Calculated properties

r2SCAN run on WC (tungsten carbide) (No. 187), WC-type phase, biaxial tension in (10-10), ε_xx = ε_yy, σ_zz = 0, z normal to the plane (remark: past the first instability in r2SCAN) finished: in-plane Cauchy stress (σ_1 + σ_2)/2 under 12% biaxial strain = 65.9 GPa, in-plane Cauchy stress (σ_1 + σ_2)/2 under 14% biaxial strain = 68.9 GPa, in-plane Cauchy stress (σ_1 + σ_2)/2 under 16% biaxial strain = 69.5 GPa, in-plane Cauchy stress (σ_1 + σ_2)/2 under 17% biaxial strain = 69.1 GPa, in-plane Cauchy stress (σ_1 + σ_2)/2 under 18% biaxial strain = 65.3 GPa
HSE06 run on wurtzite gallium nitride, Fe(Ga)-N(i) pair, lowest-energy configuration for each charge state (remark: not checked against measurements) finished: relaxation volume of the defect with charge 0 = 10.7 Å^3, formation energy sensitivity to equibiaxial tensile strain in the (001) plane for the defect with charge 0, ∂E_form/∂ε = -98 meV/%, lowest slope of formation energy vs. tensile strain among defect orientations, uniaxial stress along [100], charge 0 = -49 meV/%, strain derivative of the defect formation energy for uniaxial stress along [100] (tensile strain positive), charge state 0, maximum over defect orientations = -2 meV/%
PBEsol run on Nb5 cluster on Rh(111), lowest total energy among the structures sampled, no cluster-surface reaction (remark: the same calculation in r2SCAN+rVV10 missed its lab check; the program warned about an electronic state) finished: binding energy per atom relative to free atoms (positive = bound) = 7.42 eV
r2SCAN run on amorphous In-Ga-Zn oxide (In:Ga:Zn = 1:2:1), Ga atom (bonded to 4 O; 3.14 Å from the defect) at interstitial H (charge -1; as H on metal; nearest metals Ga at 1.6 Å, Zn at 2.2 Å, Zn at 2.6 Å, Ga at 3.1 Å and Ga at 3.2 Å) (remark: not checked against measurements; a learned potential made the glass; usually not the lowest form at this charge; includes a lasting rearrangement of the glass; without the cell's charged background, about 0.2 eV higher per unit of positive charge; with the core hole its sign may differ) finished: Ga 1s binding energy shift in the initial-state approximation, relative to the Ga mean in the pristine film = -0.37 eV, change in the atom's initial-state Ga 1s binding energy on introducing the defect = -0.56 eV